According to transition-state theory on r²SCAN+rVV10, the reaction O-H* + Ru(EtCp)(NC4H4) → O-Ru(NC4H4)* + EtCpH (Ru(EtCp)(NC4H4) = (ethylcyclopentadienyl)(pyrrolyl)ruthenium) on a-Al$_{2}$O$_{3}$ (7.2 OH/nm²) (1.11 nm² supercell, gas pressure 10 Pa) (remark: this method missed its lab check on sticking probabilities; a lower path may exist; one patch of a glass that a learned potential made; the slab has a lower form; with estimated vibrations) has a log₁₀ of the Arrhenius prefactor for the surface reaction starting from the adsorbed state, in s⁻¹, at 250 °C of 13.8 and a base-10 logarithm of the unimolecular rate constant from the adsorbed state in s⁻¹ at 250 °C of -11.8. At the transition-state theory on r²SCAN+rVV10 level, the reaction O-[C4H12NSi]* + Ru(EtCp)2 → O-Ru(EtCp)* + [C4H12NSi]EtCp (Ru(EtCp)2 = bis(ethylcyclopentadienyl)ruthenium) at a full inhibitor layer of bis(dimethylamino)dimethylsilane (bound by SiMe2(NMe2)2 + H* → SiC4H12N* + C2H7N; 0.7 per nm²) on methylated amorphous SiO$_{2}$ with 2.8 Si-CH$_{3}$/nm² and 1.4 OH/nm² (model of SiOCH) (1.45 nm² supercell, gas pressure 10 Pa) (remark: not checked against measurements; a higher saddle may lie on the way; from a constrained structure, not a true saddle; one patch of a glass that a learned potential made; the slab may have a lower form; with estimated vibrations) shows a log₁₀ of the Arrhenius prefactor for the surface reaction starting from the adsorbed state, in s⁻¹, at 250 °C of 13.2 and a base-10 logarithm of the unimolecular rate constant from the adsorbed state in s⁻¹ at 250 °C of -23.7. At the transition-state theory on r²SCAN+rVV10 level, the reaction [C4H9O3P]H* + Ru(EtCp)2 → [C4H9O3P]Ru(EtCp)* + EtCpH (Ru(EtCp)2 = bis(ethylcyclopentadienyl)ruthenium) at a full inhibitor layer of butylphosphonic acid (bound by BuPO3H2 + OH* → PC4H10O3* + H2O; 1.4 per nm²), less one molecule per cell, on native oxide of tungsten, modeled as amorphous WO$_{3}$ with 4.1 OH per nm² (1.46 nm² supercell, gas pressure 10 Pa) (remark: not checked against measurements; one patch of a glass that a learned potential made; with estimated vibrations) shows a log₁₀ of the Arrhenius prefactor for the surface reaction starting from the adsorbed state, in s⁻¹, at 250 °C of 13.2 and a base-10 logarithm of the unimolecular rate constant from the adsorbed state in s⁻¹ at 250 °C of -9.4. According to transition-state theory on r²SCAN+rVV10, the reaction [C6H5N]H* + Hf(MeCp)2Me(OMe) → [C6H5N]Hf(MeCp)2(OMe)* + CH4 (Hf(MeCp)2Me(OMe) = methoxo(methyl)bis(methylcyclopentadienyl)hafnium) at a full inhibitor layer of aniline (bound by aniline → C6H6N* + ½ H2; 2.0 per nm²) on clean W(110) (1.48 nm² supercell, gas pressure 10 Pa) (remark: not checked against measurements; a spectator ligand has slipped on or left its metal; with estimated vibrations) has a log₁₀ of the Arrhenius prefactor for the surface reaction starting from the adsorbed state, in s⁻¹, at 250 °C of 10.7 and a base-10 logarithm of the unimolecular rate constant from the adsorbed state in s⁻¹ at 250 °C of -0.4. According to transition-state theory on r²SCAN+rVV10, the reaction O-[C3H9Si]* + HfCpCl3 → O-Hf(C5H5)Cl2* + [C3H9Si]Cl (HfCpCl3 = trichloro(cyclopentadienyl)hafnium) at a full inhibitor layer of (dimethylamino)trimethylsilane (bound by SiMe3(NMe2) + H* → SiC3H9* + C2H7N; 2.5 per nm²), less one molecule per cell, on a-HfO$_{2}$ (6.7 OH/nm²) (1.19 nm² supercell, gas pressure 10 Pa) (remark: not checked against measurements; one patch of a glass that a learned potential made; with estimated vibrations) has a log₁₀ of the Arrhenius prefactor for the surface reaction starting from the adsorbed state, in s⁻¹, at 250 °C of 13.1 and a base-10 logarithm of the unimolecular rate constant from the adsorbed state in s⁻¹ at 250 °C of -9.0. According to transition-state theory on r²SCAN+rVV10, the reaction Ru(tmm)(CO)3 → Ru(tmm)(CO)2* + CO* (Ru(tmm)(CO)3 = tricarbonyl(trimethylenemethane)ruthenium) at a full inhibitor layer of methanesulfonic acid (bound by MeSO3H → CH3SO3* + ½ H2; 5.4 per nm²), less one molecule per cell, on clean Cu(111) (1.48 nm² supercell, gas pressure 10 Pa) (remark: not checked against measurements; from a constrained structure, not a true saddle; the inhibitors move aside, over an unknown barrier; the reference layer relaxed to a lower form; with estimated vibrations) has a log₁₀ of the Arrhenius prefactor for the surface reaction starting from the adsorbed state, in s⁻¹, at 250 °C of 13.0 and a base-10 logarithm of the unimolecular rate constant from the adsorbed state in s⁻¹ at 250 °C of -4.9. At the transition-state theory on r²SCAN+rVV10 level, the reaction Ge-H* + aniline → Ge-NHPh* + H2 on H-terminated Si$_{0.5}$Ge$_{0.5}$(100)-(2×1) (one H per dimer atom) (1.22 nm² supercell, gas pressure 10 Pa) (remark: this method missed its lab check on sticking probabilities; from a constrained structure, not a true saddle; one random arrangement of the alloy; with estimated vibrations) shows a log₁₀ of the Arrhenius prefactor for the surface reaction starting from the adsorbed state, in s⁻¹, at 250 °C of 11.2 and a base-10 logarithm of the unimolecular rate constant from the adsorbed state in s⁻¹ at 250 °C of -7.5. According to transition-state theory on r²SCAN+rVV10, the reaction [C4H7O2]* + HfCl4 → Cl* + [C4H7O2]HfCl3 at a full inhibitor layer of butanoic acid (bound by nPrCOOH + NH2* → C4H7O2* + NH3; 4.3 per nm²), less one molecule per cell, on NH$_{2}$/NH-terminated amorphous Si$_{3}$N$_{4}$ (4.3 NH$_{2}$/nm², 4.3 NH/nm²) (1.16 nm² supercell, gas pressure 10 Pa) (remark: not checked against measurements; an unconfirmed saddle; its edge-sharing tetrahedra may be unusually reactive; one patch of a glass that a learned potential made; the slab has a lower form; with estimated vibrations) has a log₁₀ of the Arrhenius prefactor for the surface reaction starting from the adsorbed state, in s⁻¹, at 250 °C of 13.1 and a base-10 logarithm of the unimolecular rate constant from the adsorbed state in s⁻¹ at 250 °C of -6.5.